HSE06 run on hexagonal niobium diboride, +2.4% shear, axes [11-20] and [0001] finished: min. optical phonon freq. at Γ (imag. as negative) = 421.7 cm^-1
HSE06 run on tetragonal AgIn2AsS2 (#119), P = 1 GPa finished: min. optical phonon freq. at Γ (imag. as negative) = 41.18 cm^-1
HSE06 run on YFe2Ga2C (P4/mmm), +3% biaxial strain in the (001) plane finished: min. optical phonon freq. at Γ (imag. as negative) = 131.0 cm^-1
SevenNet-0 (machine-learned potential) run on rhombohedral CdSiF6 (#148) finished: min. optical phonon freq. at Γ (imag. as negative) = 97.60 cm^-1
PET-MAD-S 1.6 (machine-learned potential) run on tetragonal Ca2PtSe (#123) finished: min. optical phonon freq. at Γ (imag. as negative) = 37.36 cm^-1, Tr(κL)/3 at room temperature = 5.378 W/m·K, κ_lat ⊥ c at room temperature = 5.905 W/m·K, κL,c(300 K) = 4.325 W/m·K, directionally averaged lattice thermal conductivity at room temperature without isotope scattering = 5.498 W/m·K
PBEsol run on rhombohedral PbSnSSe (#160), P = 1 GPa finished: min. optical phonon freq. at Γ (imag. as negative) = 44.05 cm^-1
r2SCAN run on cubic Ba2ScAsO6 (#225) finished: min. optical phonon freq. at Γ (imag. as negative) = 137.4 cm^-1
PBEsol run on monoclinic Li3H3I2ClBr3 (#8) finished: min. optical phonon freq. at Γ (imag. as negative) = 26.54 cm^-1, ⟨ε∞⟩ = 3.237, directionally averaged long-wavelength refractive index = 1.799
GFN1-xTB (tight binding) run on BeTe (F-43m), -0.75% uniaxial strain along [110] finished: min. optical phonon freq. at Γ (imag. as negative) = 630.9 cm^-1
MACE-MPA-0 (machine-learned potential) run on hexagonal YNi2Al3 (#191) finished: min. optical phonon freq. at Γ (imag. as negative) = 130.3 cm^-1
PBEsol run on monoclinic Al3GaO6 (#7), -2% strain applied along the [010] axis finished: min. optical phonon freq. at Γ (imag. as negative) = 166.8 cm^-1, ⟨ε∞⟩ = 3.721, directionally averaged long-wavelength refractive index = 1.929
PBEsol run on CsRb3Cl8 (Cm), on the lattice of CsRb3Br8 finished: min. optical phonon freq. at Γ (imag. as negative) = 19.19 cm^-1, ⟨ε∞⟩ = 2.801, directionally averaged long-wavelength refractive index = 1.674
PBEsol run on orthorhombic YIrZn (#63) finished: min. optical phonon freq. at Γ (imag. as negative) = 87.45 cm^-1, λ = 0.323, mean free path of electrons at room temperature = 6.972 nm
SevenNet-l3i5 (machine-learned potential) run on rhombohedral Ca2ScNbO6 (#148), cell parameters taken from Sr2ScNbO6 finished: min. optical phonon freq. at Γ (imag. as negative) = -72.70 cm^-1
HSE06 run on trigonal In4NPAs2 (#156) finished: min. optical phonon freq. at Γ (imag. as negative) = 36.43 cm^-1
PET-MAD-S 1.6 (machine-learned potential) run on trigonal Cd3Be3Se4Te2 (#156) finished: min. optical phonon freq. at Γ (imag. as negative) = 26.87 cm^-1
PBEsol run on BaCu2HfS4 (I222), -1.2% uniaxial strain along [100] finished: min. optical phonon freq. at Γ (imag. as negative) = -31.43 cm^-1, ⟨ε∞⟩ = 7.280, directionally averaged long-wavelength refractive index = 2.698
PET-OMAD-S (machine-learned potential) run on tetragonal MgBeGe2P4 (#82), -2% biaxial strain parallel to (110) finished: min. optical phonon freq. at Γ (imag. as negative) = 103.0 cm^-1
r2SCAN run on monoclinic CuPb2As3 (#9), +3% biaxial strain parallel to (010) finished: min. optical phonon freq. at Γ (imag. as negative) = 38.52 cm^-1
PBEsol run on tetragonal ZnMnSn (#129), cell parameters taken from MgMnSn finished: min. optical phonon freq. at Γ (imag. as negative) = 74.97 cm^-1
PBEsol run on tetragonal CaAu4Ag2 (#139) finished: min. optical phonon freq. at Γ (imag. as negative) = 46.74 cm^-1, e-ph resistivity at room temperature (I ∥ ab) = 8.028 μΩ-cm, c-axis resistivity due to electron-phonon scattering at room temperature = 11.63 μΩ-cm, λ = 0.273, mean free path of electrons at room temperature = 15.10 nm
r2SCAN run on trigonal CaPtWO6 (#149) finished: min. optical phonon freq. at Γ (imag. as negative) = 103.5 cm^-1, ⟨ε∞⟩ = 5.034, directionally averaged long-wavelength refractive index = 2.244, optical birefringence (extraordinary minus ordinary) = -0.580
PET-MAD-S 1.6+D3(BJ) (machine-learned potential) run on cubic Cs3PS4 (#217) finished: min. optical phonon freq. at Γ (imag. as negative) = 33.50 cm^-1
PET-OMAD-S (machine-learned potential) run on orthorhombic W4Mo (#69) finished: min. optical phonon freq. at Γ (imag. as negative) = 73.15 cm^-1
PBEsol run on orthorhombic Al2In2BiAsSb2 (#42) finished: min. optical phonon freq. at Γ (imag. as negative) = 41.45 cm^-1
PBEsol run on Mg2PbS3 (P-3m1), -1% biaxial strain in the (0001) plane finished: min. optical phonon freq. at Γ (imag. as negative) = 74.95 cm^-1, Tr(κL)/3 at room temperature = 2.753 W/m·K, κ_lat ⊥ c at room temperature = 2.869 W/m·K, κL,c(300 K) = 2.522 W/m·K, directionally averaged lattice thermal conductivity at room temperature without isotope scattering = 2.773 W/m·K
r2SCAN run on cubic CaPdCu4 (#216), cell parameters taken from CaPdAg4 finished: min. optical phonon freq. at Γ (imag. as negative) = -60.14 cm^-1
HSE06 run on In2Si2S3O3 (P1), -2% uniaxial strain along [001] finished: min. optical phonon freq. at Γ (imag. as negative) = 58.37 cm^-1
HSE06 run on orthorhombic Y2Pt2In (#71) finished: min. optical phonon freq. at Γ (imag. as negative) = 69.39 cm^-1
r2SCAN run on rhombohedral NaRhF6 (#148) finished: min. optical phonon freq. at Γ (imag. as negative) = -42.68 cm^-1
r²SCAN+D3(BJ) run on trigonal W3MoS3Se5 (#156), P = 1.5 GPa finished: min. optical phonon freq. at Γ (imag. as negative) = 19.81 cm^-1
r2SCAN run on MgZrIrIn (F-43m), +3% biaxial strain in the (001) plane, other dimensions held finished: min. optical phonon freq. at Γ (imag. as negative) = 105.6 cm^-1